Computed values

| formula | case | theory | result |
|---|---|---|---|
| fourth intermediate in the aqueous cleavage of the Si-N bond of Si(NH2)3-NHSiH3 (a cluster model of silicon nitride) by HF with H3PO4 | 3 further explicit waters, etchant at 1 mol/L, its parts already together, associative path; at this point: adduct | B3LYP-D4/C-PCM | Si-N distance (bond to the leaving group) 1.777 Å |
| the fourth intermediate in the aqueous cleavage of the Si-N bond of Si(NH2)F2-N(SiH3)2 (a cluster model of silicon nitride) by HF with H3O⁺ | 3 further explicit waters, etchant at 1 mol/L, its parts already together, associative path; at this point: adduct | B3LYP-D4/C-PCM | Si-N distance (bond to the leaving group) 1.975 Å; Si-O distance (new bond) 1.748 Å; angle between the new bond and the bond to the leaving group 90 degrees |
| first intermediate in the aqueous cleavage of the Si-N bond of Si(NH2)2(OH)-NHSiH3 (a cluster model of silicon nitride) by HF with H3O⁺ | 3 further explicit waters, etchant at 1 mol/L, its parts already together, associative path; at this point: adduct | B3LYP-D4/C-PCM | Si-N distance (bond to the leaving group) 1.725 Å; Si-F distance (new bond) 1.758 Å; angle between the new bond and the bond to the leaving group 91 degrees |
| transition state of the gas-phase ligand exchange Cu(Me-amd) + SiH3N(CH3)2 → Cu(N(CH3)2) + SiH3N(C(CH3)(NCH3))(CH3) | singlet path, step 1 of 2; Me-amd: N,N'-dimethylacetamidinate | ωB97X-D3(BJ) | Si-N distance (bond that the reaction forms) 1.99 Å; Si-N Mayer bond order (bond that the reaction forms) 0.59 |
| first-order saddle point on the gas-phase potential energy surface for NH3 + cyclo[OSiH2OSiH2] → NH2SiH2OSiH2OH | singlet path; second reactant: a molecular model of a siloxane ring of two Si; surface modeled: silica | ωB97X-D3(BJ) | Si-N distance (forming bond) 1.89 Å; Si-N Mayer bond order (forming bond) 0.76 |
| third transition state in the aqueous cleavage of the Si-N bond of SiF3-NHSiH3 (a cluster model of silicon nitride) by HF2⁻ with NH4⁺ | 3 further explicit waters, etchant at 1 mol/L, its parts already together, associative path; at this point: Si-F forms | B3LYP-D4/C-PCM | Si-N distance (bond to the leaving group) 1.855 Å; magnitude of the imaginary frequency 88 cm-1; Si-F distance (forming bond) 2.872 Å; angle between the forming bond and the bond to the leaving group 63 degrees |
| second transition state of the Si-N bond-breaking wet-etch reaction between aqueous H3PO4 and Si(NH2)2(OH)-N(SiH3)2 (SiN_x cluster model) | 3 further explicit waters, etchant at 1 mol/L, associative path; at this point: H transfer | B3LYP-D4/C-PCM | Si-N distance (bond to the leaving group) 1.847 Å; magnitude of the imaginary frequency 994 cm-1 |
| second transition state of the Si-N bond-breaking wet-etch reaction of Si(OH)3-NH2 (SiN_x cluster model) with aqueous OH⁻ | 1 further explicit water, etchant at 1 mol/L, associative path; at this point: H transfer | B3LYP-D4/C-PCM | Si-N distance (bond to the leaving group) 1.899 Å; magnitude of the imaginary frequency 1021 cm-1 |
| third intermediate in the aqueous cleavage of the Si-N bond of Si(NH2)2F-NH2 (a cluster model of silicon nitride) by F⁻ | 3 further explicit waters, etchant at 1 mol/L, associative path; at this point: adduct | B3LYP-D4/C-PCM | Si-N distance (bond to the leaving group) 2.029 Å; Si-O distance (new bond) 1.667 Å; angle between the new bond and the bond to the leaving group 87 degrees |
| second transition state in the aqueous cleavage of the Si-N bond of Si(NH2)2F-NHSiH3 (a cluster model of silicon nitride) by HF with acetic acid | 3 further explicit waters, etchant at 1 mol/L, its parts already together, associative path; at this point: H transfer | B3LYP-D4/C-PCM | Si-N distance (bond to the leaving group) 1.718 Å; magnitude of the imaginary frequency 780 cm-1 |
| second transition state in the aqueous cleavage of the Si-N bond of Si(OH)3-NH2 (a cluster model of silicon nitride) by F⁻ with NH4⁺ | 3 further explicit waters, etchant at 1 mol/L, its parts already together, associative path; at this point: Si-N breaks | B3LYP-D4/C-PCM | Si-N distance (bond to the leaving group) 2.705 Å; magnitude of the imaginary frequency 102 cm-1 |
| second transition state of the Si-N bond-breaking wet-etch reaction between aqueous HF and Si(NH2)2F-NHSiH3 (SiN_x cluster model) | 1 further explicit water, etchant at 1 mol/L, associative path; at this point: 2 H transfers | B3LYP-D4/C-PCM | Si-N distance (bond to the leaving group) 1.851 Å; magnitude of the imaginary frequency 617 cm-1 |
| the fourth transition state in the aqueous cleavage of the Si-N bond of Si(NH2)2(OH)-NHSiH3 (a cluster model of silicon nitride) by HF | 3 further explicit waters, etchant at 1 mol/L, associative path; at this point: Si-F forms | B3LYP-D4/C-PCM | Si-N distance (bond to the leaving group) 1.733 Å; magnitude of the imaginary frequency 116 cm-1; Si-F distance (forming bond) 2.507 Å; angle between the forming bond and the bond to the leaving group 174 degrees |
| product complex of the gas-phase reaction NH3 + Si(OH)3(Si(OH)3) → SiH(OH)3 + Si(OH)3(NH2) | singlet; second reactant: a molecular model of an oxygen vacancy, which is an Si-Si bond; surface modeled: silica | ωB97X-D3(BJ) | Si-N distance (bond that the reaction forms) 1.72 Å; Si-N Mayer bond order (bond that the reaction forms) 1.13 |
| second transition state in the aqueous cleavage of the Si-N bond of Si(NH2)3-NHSi(NH2)3 (a cluster model of silicon nitride) by water | 3 further explicit waters, in pure water, associative path; at this point: 2 H transfers | B3LYP-D4/C-PCM | Si-N distance (bond to the leaving group) 1.910 Å; magnitude of the imaginary frequency 892 cm-1 |
| transition state of the gas-phase reaction Si(CH3)2(N(CH3)2)2 + cyclo[NHSiH2NHSiH2] → Si(CH3)2(N(CH3)2)(cyclo[NSiH2NHSiH2]) + HN(CH3)2 | singlet path; second reactant: a molecular model of a silazane ring of two Si; surface modeled: silicon nitride | ωB97X-D3(BJ) | Si-N distance (breaking bond) 1.91 Å; Si-N Mayer bond order (breaking bond) 0.71; H-N distance (breaking bond) 1.64 Å; H-N Mayer bond order (breaking bond) 0.19; Si-N distance (forming bond) 2.44 Å; Si-N Mayer bond order (forming bond) 0.33 |